## m-HfO2, Nb–H defect pair (Nb_Hf–H_i), charge +1, spin 1/2, about C1 symmetry, nucleus: Hf with 7 O at 2.04 to 2.24 Å, 3.41 Å from the atom with the most spin
r2SCAN on HSE06 geometries results
remark: hardly checked against measurements for such a metal; the isotropic part lacks core polarization
isotropic ¹⁷⁷Hf hyperfine coupling a: 8.14 MHz
axial ¹⁷⁷Hf hyperfine coupling b (A∥ = a + 2b): 0.19 MHz

## an O vacancy near the interface of nitrided SiO2 on the polar faces of 4H-SiC, 0.6 Å into the amorphous SiO2 from interface 2, the C face, (000-1), of 4H-SiC against nitrided SiO2, total charge 0, reaction: Si-C + H2O → Si-OH + H-C
r2SCAN+rVV10 results
remark: one path at one site in one model; an end point may not be fully relaxed; may include a change elsewhere in the stack; not checked against measurements
energy of the transition state relative to the neutral site alone and H2O in the gas: 0.97 eV
energy of the final state relative to the neutral site alone and H2O in the gas: -0.99 eV

## O2 on the fluorinated α-Al2O3 (1-102) face with 8.2 on-top F and 8.2 bridging F per square nanometre, molecular adsorbate, areal density 0.82 nm⁻²
r2SCAN+rVV10 results
remark: the surface is metastable, as it has a lower form
shortest nonbonded distance from adsorbate O to surface F: 2.83 Å
largest change in O-O bond length on adsorption: -0.001 Å

## adsorbate-free CoSi2(111) cut to expose an intact Si-Co-Si sandwich layer, surface Co atom (bonded to 6 Si, and to O and W of the adsorbate; 0.5 Å below the adsorbate-free surface's top heavy atom) beside reacted WOCl4 (split into Cl2OW (on Co and Si), Cl (on Si) and Cl (on Co and Si)), at a coverage of 0.91/nm²
PBEsol ΔSCF on r2SCAN+rVV10 geometries results
remark: its lab check passed, but had no case like this; its calibration, in a metal, may not carry over; other products may be lower
core-level Co 2p3/2 binding energy (from the Fermi level, calibrated to one measured line): 778.40 eV